Calculated properties

When copper on the zirconium site in baddeleyite (zirconia) (net spin moment: 1 μB for charge 0, 0 μB for charge -1) is calculated with DD-r2SCAN (remark: the spin is unsure; a lower electronic state was found; the host also self-traps holes; from an extrapolated curve; such barriers missed their lab check, and real ones can be far lower), the classical capture barrier from the configuration-coordinate curves (hole capture at charge -1) is 0.01 eV.
We ran LAK ΔSCF on r2SCAN geometries on an In atom (with a share of the trapped electrons; neighbours O at 2.15, 2.16, 2.21, 2.34 and 2.35 Å; nearest metal In at 2.86 Å; 2.86 Å from the defect) at interstitial H (charge -1; as a hydroxyl; nearest metals Zn at 2.2 Å, Zn at 2.2 Å, Zn at 2.6 Å, In at 2.7 Å and In at 2.9 Å) in amorphous In-Zn oxide (In:Zn = 1:2) (remark: not checked against measurements; a learned potential made the glass; it may ionize in a larger cell; metals trap two of the electrons, and in HSE06 such forms are almost never as stable as charge +1; without the cell's charged background, about 0.2 eV higher per unit of positive charge) and found that its core-level In 3d binding-energy shift (relative to its element's mean in the defect-free film) is -0.46 eV.
When Pt_i migration in cubic boron nitride (F-43m) (path: the lowest for long-range travel, charge 0) is calculated with DFT-r2SCAN (remark: not checked against measurements), the migration barrier is 4.34 eV, the migration volume (positive if pressure raises the barrier) is -1.1 Å³, the slope of the migration barrier with tensile biaxial strain in the (001) plane (minimum over orientations) is -11 meV/%, the slope of the migration barrier with tensile biaxial strain in the (001) plane (maximum over orientations) is 102 meV/%, the slope of the migration barrier with tensile strain under uniaxial stress along [110] (minimum over orientations) is -20 meV/% and the slope of the migration barrier with tensile strain under uniaxial stress along [110] (maximum over orientations) is 65 meV/%.
We ran transition-state theory on RPBE//r2SCAN+rVV10 on the reaction I* + H* → HI(g) (recombinative desorption) at the two atoms of one dimer (Ge-I and Ge-H) on otherwise Cl-covered Si(001)-2×1 (2.36 nm² cell) (remark: r2SCAN+rVV10 missed its lab check on barriers; the products lie above the transition state) and found that its log10 of the rate constant of crossing the barrier in s⁻¹ (400 °C) is 2.8, its log10 of the rate constant of crossing the barrier in s⁻¹ (600 °C) is 5.2, its log10 of the rate constant of crossing the barrier in s⁻¹ (800 °C) is 6.8 and its log10 of the rate constant of crossing the barrier in s⁻¹ (1000 °C) is 7.8.
When the etch step (*Ge)3Ge(OH) + H2O(g) → (*Ge)2Ge(OH)2 + *GeH (H2O breaking the Ge-Ge back bond) on Ge(111), with one H on each top Ge atom (1.25 nm² cell) is calculated with HSE06-D3(BJ)//r2SCAN+rVV10 (remark: its k-points omit Γ, so the gap may be too wide), the theoretical gap of the thin slab with its surface states (before the step) is 1.82 eV, the highest occupied level of the slab (before the step, relative to vacuum) is -4.94 eV, the lowest unoccupied level of the slab (before the step, relative to vacuum) is -3.12 eV, the theoretical gap of the thin slab with its surface states (at the transition state) is 1.76 eV and the theoretical gap of the thin slab with its surface states (with the products adsorbed) is 1.88 eV.
We ran optB88-vdW on rev-vdW-DF2 geometries on an ordered monolayer of the phosphonic acid C7H9O3P (R-PO(OH)2 → RPO3H* + H*, R = benzyl, H* on a surface anion) on adsorbate-free rutile-type SnO2(110) (packing density 4.66 molecules/nm², 2 per supercell) (remark: this kind of calculation missed its lab check; sensitive to the slab's thickness; such changes were mostly too negative; not every molecule is bonded to the surface; a proton has passed between the heads, so the equation gives their average form; may be far off, as the layer closes the slab's gap) and found that its change in work function on coating (the step in the vacuum level, with no band bending) is -1.29 eV.
When polar Pca2₁ Hf0.5Zr0.5O2 with anion-site N at 3.12% and charge-compensating O vacancies at 1.56% of the O sites ((001)-oriented film at -2% biaxial strain, single Hf16Zr16O61N2 special quasirandom structure) is calculated with r2SCAN+rVV10, the mean Bader charge of Hf is 2.71 e, the mean Bader charge of Zr is 2.67 e, the mean Bader charge of O is -1.35 e and the mean Bader charge of N is -1.71 e.
We ran r2SCAN+rVV10 on a bilayer of GaSe-type In2SSe (S-In-In-Se from the bottom) in AbbA CaaC stacking (sites labeled bottom to top, uppercase for anions and lowercase for cations) and found that its interlayer spacing between the facing atomic planes is 3.082 Å, its interlayer shear mode of rigid layers is 13.5 cm-1 and its interlayer breathing mode of rigid layers is 24.4 cm-1.
We ran optB88-vdW on rev-vdW-DF2 geometries on an ordered monolayer of the alcohol C4H10O (R-OH → RO* + H*, R = butyl, H* on a surface anion) on adsorbate-free AlN(10-10) (remark: not checked against measurements; a small difference, which magnifies errors) and found that its reaction energy per added molecule (on going from 2.59 to 3.24 per nm², negative if favourable) is -4.4 eV and its reaction energy per added molecule (on going from 3.24 to 4.32 per nm², negative if favourable) is -3.0 eV.
We ran r2SCAN + T-matrix on tin on the carbon site in 4H-silicon carbide (4H polytype, C(h) site, q = 0) (remark: not checked against measurements) and found that its lowest resonant phonon-scattering frequency (sharp or broad, from the scattering phase shifts) is 4.1 THz.
When polar orthorhombic (Pca21) ZrO2 with Er on 6.25% of the cation sites and compensating vacancies on 1.56% of the O sites (polar-phase (001) in-plane lattice, ε_∥ = 0%, this phase in its lowest-energy epitaxial orientation, single quasirandom Zr30Er2O63 supercell) is calculated with DFT-r2SCAN (remark: not checked against measurements), the shortest edge of the pseudocubic cell is 5.086 Å, the middle edge of the pseudocubic cell is 5.124 Å and the longest edge of the pseudocubic cell is 5.294 Å.
When the reaction O(surface) + Cl2(g) → 2 Cl(surface) + 1/2 O2(g) on initially bare Cu2O(111), after replacing 4.8 O per nm² by 2 Cl each (1.24 nm² cell) is calculated with RPBE//r2SCAN+rVV10 (remark: not checked against measurements; a rebuilt layer, which a real surface needn't reach), the mean reaction energy (from zero up to this coverage) is -1.19 eV.
We ran r2SCAN+rVV10 on the band of the symmetric Ga-C stretch of CH3 bonded to Ga (mixed with the Ga-O stretch of O bonded to Ga and Si; motion of the slab's own bonds; 2 modes per cell) at the reacting site after the step O-H* + GaMe3 → O-GaMe2* + CH4 on α-cristobalite SiO2(101) slab bearing 4.9 single silanols (≡Si-OH) per square nanometer of surface (cell covering 1.6 square nanometres) (remark: the product may have lower forms; less sure, as it couples to atoms that were held) and found that its share of the named motion in the band is 49 %.
When polar orthorhombic (Pca21) Hf0.5Zr0.5O2 with Ce on 12.5% of the cation sites ((001)-oriented film at -2% epitaxial strain, biaxial, one Hf14Zr14Ce4O64 special quasirandom structure, uniform switching in which polar layers become spacers and vice versa) is calculated with HSE06 on r2SCAN+rVV10 geometries (remark: not checked against measurements), the switching barrier is 35.8 meV per formula unit.
We ran HISS on V_O + Se near the interface of a-SiO2 on a-InGaZnO4 (0.8 angstroms inside the InGaZnO4 (amorphous) from interface 1) (remark: one site in one model; shallow levels aren't counted; includes a wider rearrangement of the stack; a more oxidized form may be more stable) and found that its stable charge with the Fermi level at the VBM of amorphous InGaZnO4 is 4 e and its stable charge with the Fermi level at the CBM of amorphous InGaZnO4 is 0.00 e.
We ran binary-encounter-Bethe (BEB) theory on G0W0 levels//ωB97X-D3(BJ) on gaseous Ru(PF3)5 (name: pentakis(trifluorophosphine)ruthenium) (remark: not checked against measurements) and found that its total electron-impact ionization cross section at 10 eV is 0.231 Å², its total electron-impact ionization cross section at 12 eV is 0.844 Å², its total electron-impact ionization cross section at 15 eV is 2.18 Å², its total electron-impact ionization cross section at 20 eV is 6.29 Å², its total electron-impact ionization cross section at 30 eV is 16.7 Å² and its total electron-impact ionization cross section at 50 eV is 27.7 Å².